Simulation summary

Compound & Space group & Case & Functional & Remark & Result \\
\hline
excess fluorine atom in a-Ta50N32O18 & - & averaged over cells, tunneling neglected & r2SCAN + harmonic transition-state theory & not checked against measurements; a site's energy may be too low, if the glass itself settled; a cell of the glass isn't fully settled; the settled glass's own saddles weren't calculated, which makes the barrier unsure; a most stable site has a host atom moved to another place, and a lower one may have been missed; for H in metallic glasses such barriers are mostly above the measured ones; a learned potential made the glass; may be off by several orders of magnitude & log10 of the diffusion coefficient in m²/s at 25 °C -59.8; log10 of the diffusion coefficient in m²/s at 100 °C -49.2; log10 of the diffusion coefficient in m²/s at 400 °C -30.2 \\
RhSi & Pnma, #62 & chlorine interstitial migration, in its stable configuration Cl displaces Si and occupies its site, along [010], where diffusion is fastest & RPBE + harmonic transition-state theory on rescaled r2SCAN geometries and vibrations & not checked against measurements; the small cell strains the saddle, raising its energy; the barrier for three-dimensional diffusion is at rougher settings; one hop wasn't confirmed by a DFT saddle, so a barrier may be higher; most of the impurity would be trapped at vacancies, so a measured diffusivity would be lower & log10 of the diffusion coefficient in m²/s at 100 °C -20.5; log10 of the diffusion coefficient in m²/s at 400 °C -14.2; log10 of the diffusion coefficient in m²/s at 800 °C -11.3; apparent activation energy of the diffusion coefficient at 400 °C 1.04 eV; log₁₀ of the diffusivity prefactor in m²/s at 400 °C -6.5 \\